monoclinic SnGe₂F₆ in C2/c
functional: r2SCAN+rVV10
stiffness matrix element C46: 2.3 GPa